First-principles data

Ca2Fe2O5 (Ima2) by r2SCAN+rVV10 → maximum atomic magnetic moment μ_max 3.72 Bohr magnetons, μ_0M_s 0.00 T, FM stabilisation energy against the most favourable competing order -304 meV per magnetic atom [lab value: Ca2Fe2O5 (Pnma): ordered moment = 4.5 μB (for Fe, 4.2 K)]
CaLi₂O₄Si (I-42m) by r2SCAN+rVV10 → magnetization M 0.00 μB/atom
Cr₃LiO₈Te (R3m) by r2SCAN+U → crystallographic density Dx 4.69 g/cm3, energy above the convex hull of competing phases 95 meV/atom
Al₂Ni₄ScSi₂Zr₂ (Immm) by DFT-PBE → enthalpy of formation -0.73 eV atom⁻¹
AlB₄Mn₃O₁₆Pb₄ (P-1) by r2SCAN+U → crystallographic density Dx 6.34 g/cm3, energy above the convex hull of competing phases -1 meV/atom
LaN₂STa (P3m1) by r2SCAN+rVV10 → enthalpy of formation -1.56 eV atom⁻¹
CoMgMnNi (F-43m) by DFT (r2SCAN) → V/N 12.6 Å³/atom
LaO₆RuSr₂ (P2₁) by DFT (r2SCAN) → crystallographic density Dx 5.83 g/cm3, energy above the convex hull of competing phases 18 meV/atom, cohesive energy per atom 5.73 eV atom⁻¹